{"compound": "dissociation of adsorbed SiH4 into adsorbed SiH3 and H on O-precovered Mo(110) (10.7 O atoms per nm²)", "system": "surface cell area 1.12 nm²", "method": "r2SCAN+rVV10//rev-vdW-DF2", "remark": "the same calculation in rev-vdW-DF2 missed its lab check on clean surfaces' barriers; an adsorbed state may be short-lived; it may split as it lands; the layer has a lower arrangement that the search missed", "activation energy (Ea) relative to the adsorbed reactant state [eV]": 0.51}
{"compound": "reaction Ru(cod)(CO)2* → Ru(cod)(CO)* + CO* on Ru(0001)", "system": "cod: 1,5-cyclooctadiene", "method": "optB88-vdW//rev-vdW-DF2", "remark": "the same calculation in rev-vdW-DF2 missed its lab check", "activation energy (Ea) relative to the adsorbed reactant state [eV]": 0.34}